Simulation summary

TiSi3O8 in Cmmm was studied in DFT-PBEsol, where its crystal density equals 4.243 g/cc, its mean nearest-neighbour distance equals 1.794 Å, its lattice constant a equals 6.026 Å, its b-axis lattice constant equals 6.122 Å, its cell parameter along the c axis equals 5.519 Å and its average Ti-site bond length (6 nearest neighbors) equals 1.920 Å.
Within SCAN, orthorhombic Si3C2Ge in Cmc21, #36 (under 8 GPa pressure) (remark: doubtful) is found to have a D(E) averaged from about 0.4 eV below to about 0.4 eV above E_F of 0.200 states/eV per atom.